Computed values

HSE06 hybrid DFT predicts that Li2MgSiS4 in Pnma has a theoretical least direct gap of 4.68 eV, a density of 2.03 g/cm³ and an energy above competing phases of 26 meV/atom.